formula & space group & case & method & remark & result \\
\hline
bare WC(0001), ending in W & - & ordered monolayer of the amine C4H11N (R-NH2 → RNH2*, R = butyl), 5.47 molecules per nm², 2 per cell & r2SCAN+rVV10 on rev-vdW-DF2 geometries & this kind of calculation missed its lab check; such changes were mostly too negative & change in work function on coating -3.23 eV \\
the aqueous cleavage of the Si-C bond of SiF3-C6H5 (a cluster model of a low-k film, as made or after a plasma) by OH⁻ & - & 3 further explicit waters, etchant at 1 mol/L, associative path & r2SCAN-D4/SMD//B3LYP-D4 & this method missed its lab check; no saddle was found, so a constrained structure stands in for it & Gibbs energy of the first transition state relative to the separated reactants (Si-O forms and H transfer, 25 °C) 29.1 kJ/mol \\
fluorinated α-Al$_{2}$O$_{3}$(0001), θ(F) = 10.2 nm⁻² & - & reaction Al(en)* + 3 F* → Al vacancy + AlF3(en)(g) (en = ethylenediamine) at a top Al atom (originally bonded to 3 F and 3 O), rebuilt surface, 1.37 nm² simulation cell & ωB97M-V//r2SCAN+rVV10 & not checked against measurements; a state may be metastable; the surface has many rebuilt forms, and lower ones may exist & desorption energy of the etch product 5.92 eV \\
zirconium orthosilicate & I4$_{1}$/amd, tetragonal & N$_\text{O}$ & DD-RSH-CAM & a further charge may be stable; this method missed its lab check & lowest stable charge -1 e \\
zinc-blende GaP & F-43m & Mg on Ga's site next to a vacancy of P, in its lowest form at each charge & r2SCAN & not checked against measurements & relaxation volume (charge 0) -7.1 Å³; slope of the formation energy with tensile biaxial strain in the (001) plane (charge 0, minimum over orientations) 45 meV/%; slope of the formation energy with tensile biaxial strain in the (001) plane (charge 0, maximum over orientations) 45 meV/%; slope of the formation energy with tensile strain under uniaxial stress along [110] (charge 0, minimum over orientations) 17 meV/%; slope of the formation energy with tensile strain under uniaxial stress along [110] (charge 0, maximum over orientations) 27 meV/% \\
substrate-free ZrO$_{2}$ film with a thickness of 6 cation layers, cut parallel to the (111) plane of the polar Pca21 crystal & - & polar axis c, 1 OH⁻ on the positive face and 1 H⁺ on the negative face, with 2 Y for Zr and 1 O vacancy per 46 Å² cell, dopants in the outermost cation layer at the negative face & one-shot HSE06 on r2SCAN+rVV10 orbitals and geometries & not checked against measurements; includes a lasting rearrangement of the host & solution energy (taking up bixbyite Y2O3 and giving off monoclinic ZrO2) -0.421 eV per Y \\
A-type lanthana & - & (Al$_\text{La}$ + Vac$_\text{O}$) complex, charge +1, spin 1/2, on the O site with 6 La at a mean 2.73 Å, about Cs symmetry, nucleus: La with 7 O at 2.38 to 2.70 Å, 6.15 Å from the atom with the most spin & PBEsol on HSE06 geometries & the isotropic part lacks core polarization & isotropic ¹³⁹La hyperfine coupling a 18.7 MHz; axial ¹³⁹La hyperfine coupling b (A∥ = a + 2b) 0.25 MHz \\
the reaction Rh(MeCp)(chd)* → Rh(cyclo[CH2CHCHCHCHCH])(MeCp)* + H* on Rh(111) precovered with 7.6 CO per nm² & - & 1.57 nm² cell, chd: 1,3-cyclohexadiene & harmonic transition-state theory on r2SCAN+rVV10//rev-vdW-DF2 & the same calculation in rev-vdW-DF2 missed its lab check on clean surfaces' barriers; the barrier may be too high, as the path starts above the reactants' lowest state; the slab's lower magnetic state isn't used; may be too fast, as any rise to the separated fragments isn't counted & log10 of the forward rate constant in s⁻¹ (200 °C) 3.4; log10 of the forward rate constant in s⁻¹ (300 °C) 5.1; log10 of the forward rate constant in s⁻¹ (400 °C) 6.3 \\
amorphous phase of In-Ga-Zn-O with 2:3:1 cation stoichiometry & - & O atom (bonded to 3 Ga; 3.94 Å from the defect) at interstitial H (charge -1; as H on metal; nearest metals In at 1.9 Å, In at 2.0 Å, Ga at 2.7 Å, In at 3.1 Å and Zn at 3.2 Å) & HSE06 on r2SCAN geometries & such values missed their lab check; a learned potential made the glass; usually not the lowest form at this charge; includes a lasting rearrangement of the glass & quadrupole coupling C_Q of ¹⁷O 5.38 MHz \\
adsorbate-free In$_{2}$O$_{3}$(111) in the bixbyite structure & - & O atom (bonded to H and C, and to In of the surface; donating an H bond to O) of intact adsorbed EtOH, adsorbate coverage of 0.56 per nm² & PBEsol ΔSCF on r2SCAN+rVV10 geometries & - & core-level O 1s binding energy (from the vacuum level of the adsorbate-free surface, calibrated to one measured line) 538.05 eV; core-level O 1s binding-energy shift (relative to the substrate's own line) 2.94 eV \\
GaSb (F-43m) with Si on 6.25% of the Ga sites (1.1×10²¹ cm⁻³) & - & periodic array of neutral dopants, at the undoped r2SCAN+rVV10 lattice, no spin-orbit coupling & LAK on r2SCAN geometries & not checked against measurements; the sampled k-points may miss some valleys & Fermi level above the conduction band edge 0.600 eV \\
carbon & Fd$\bar{3}$m, cubic & (Al$_\text{C}$ + C$_\text{i}$) complex, charge -2, spin 1/2, about Cs symmetry, nucleus: C with 4 C at 1.50 to 1.56 Å, 2.17 Å from the atom with the most spin, mean of 2 alike & r2SCAN on HSE06 geometries & - & net spin on the atom (in its Voronoi cell) 0.033 electrons \\
a Ga vacancy near the interface of SiO2 on the polar faces of Al0.25Ga0.75N & - & 5.8 Å into the Al0.25Ga0.75N from interface 1, the metal face, (0001), of Al0.25Ga0.75N against SiO2, at a site bonded to 4 N & HSE06 & one site in one model; this method missed its lab check & isotropic N-14 hyperfine coupling of the atom with the most spin (charge state -1) 18.2 MHz \\
ruthenium solute at the Σ5 (210)[001] coincidence-site-lattice symmetric tilt boundary in bcc tungsten & - & W substitutional site, 0.5 Å off the boundary plane, 1 solute/0.90 nm² & r2SCAN & this method missed its lab check & segregation energy from a substitutional site in bulk W (negative if bound) -1.43 eV \\
a regular C-C bond with added S near the interface of SiO2 on the polar faces of 4H-SiC (model 4) & - & 1.1 Å into the 4H-SiC from interface 1, the Si face, (0001), of 4H-SiC against SiO2 & HSE06 & one site in one model; the defect moves or rebonds away from this site; this method missed its lab check & isotropic S-33 hyperfine coupling of the atom with the most spin (charge state +1) 29.3 MHz \\
monoclinic zirconium dioxide & P2$_{1}$/c, monoclinic & (Si$_\text{Zr}$ + Vac$_\text{O}$) complex, charge -1, spin 1/2, on the O site with 3 Zr at a mean 2.09 Å, about C1 symmetry, nucleus: Zr with 6 O at 2.03 to 2.31 Å and 1 Si at 2.77 Å, 2.77 Å from the atom with the most spin & HSE06 & - & net f spin on the atom (in its PAW sphere) 0.001 electrons \\
TaSi2 & P6222 & O trapped at a vacancy of Si, O next to 1 Si, including the vacancy's formation, O taken from H2O with release of H2, removed Si referred to the pure element & r2SCAN+rVV10 on rescaled r2SCAN geometries & not checked against measurements & solution energy (without zero-point energy) 2.67 eV; solution energy (with zero-point energy from r2SCAN) 2.45 eV \\
amorphous Hf2Si2O5N2 & - & reaction Hf-O + NH3 → Hf-NH2 + H-O of one molecule with one Hf-O bond, at one 2.03 Å bond picked as typical, with the attacked Hf bonded to 5 O and 1 N, and the leaving O to 1 Si and 2 Hf at angles of 84° and 131° to the bond & transition-state theory on r2SCAN+rVV10 & not checked against measurements; a learned potential made the glass; other bonds change too; includes the molecule's move from another atom, where it may react more easily; the attacked bond doesn't fully break; no tunnelling or back reaction & log10 of the prefactor in s⁻¹ (including the zero-point term, 25 °C) 13.9; log10 of the prefactor in s⁻¹ (including the zero-point term, 400 °C) 13.4; log10 of the prefactor in s⁻¹ (including the zero-point term, 900 °C) 13.3 \\
bare Al(111) substrate & - & ordered monolayer of the thiol C8H18S (R-SH → RS* + ½ H2, R = octyl), 1-molecule cell, 4.84 molecules/nm² & optB88-vdW on rev-vdW-DF2 geometries & not checked against measurements; a thicker slab binds a little more weakly & reaction energy per molecule (from the uncoated surface and the gas, negative if favourable) -2.05 eV \\
H-terminated Ge(111) (one H per surface Ge atom) & - & etch step (*Ge)2GeF2 + HF(g) + HF(g) → (*Ge)GeF3 + *GeH + HF(g) (HF breaking the Ge-Ge back bond, with a second HF as the proton's relay; once the site has reacted with 1 HF), in-plane cell area of 1.25 nm² & transition-state theory on RPBE//r2SCAN+rVV10 & r2SCAN+rVV10 missed its lab check on barriers; a lower path may exist & log10 of the rate constant of crossing the barrier in s⁻¹ (from the adsorbed state, 25 °C) -29.4; log10 of the rate constant of crossing the barrier in s⁻¹ (from the adsorbed state, 250 °C) -11.9; log10 of the rate constant of crossing the barrier in s⁻¹ (from the adsorbed state, 600 °C) -2.6 \\
(In, Cl) co-doped rutile TiO$_{2}$ with 1 In replacing Ti and 1 Cl replacing O in 16 formula units & - & lowest-energy configuration in the search, zero-stress geometry, symmetry Cm, a ≤ b along the parent rutile axes & r2SCAN+rVV10 & not checked against measurements; the rutile cell can't hold a distortion that may lower it; undoped rutile TiO2 comes out much too soft; includes local shifts around the defects & mean polar displacement of Ti along a 0.007 Å; mean polar displacement of Ti along b 0.033 Å; mean polar displacement of Ti along c 0.000 Å \\
O vacancy in the vicinity of the a-SiO$_{2}$/a-Y$_{2}$O$_{3}$ interface & - & a-SiO$_{2}$ side, 4.3 Å from interface 1, site with 2 Si nearest neighbors & TASK & one site in one model; not converged with the cell's size; the same calculation in HSE06 missed its lab check & transition level above valence band of amorphous Y2O3 (+2/0) 1.27 eV \\
bond scission of adsorbed Al(C$_{2}$H$_{5}$)Cl that gives AlCl* and C$_{2}$H$_{5}$* on the Al-terminated (10$\bar{1}$1) surface of Ni$_{2}$Al$_{3}$ & - & - & harmonic transition-state theory on r2SCAN+rVV10//rev-vdW-DF2 & the same calculation in rev-vdW-DF2 missed its lab check on barriers; the barrier may be too low, as DFT didn't follow the whole path & log10 of the forward rate constant in s⁻¹ (200 °C) 8.7; log10 of the forward rate constant in s⁻¹ (300 °C) 9.4; log10 of the forward rate constant in s⁻¹ (400 °C) 9.8; log10 of the backward rate constant in s⁻¹ (300 °C, per site at unit coverages) 5.6 \\
fluorinated anatase TiO2(101), with 10.3 F per nm² & - & reaction Ti* + 4 F* + HI(g) → Ti vacancy + TiF3I(g) + HF(g) at a top Ti atom (originally bonded to 4 O and 2 F), 1.16 nm² cell & rev-vdW-DF2//r2SCAN+rVV10 & r2SCAN+rVV10 missed its lab check on which materials etch & overall reaction energy per atom removed 3.21 eV \\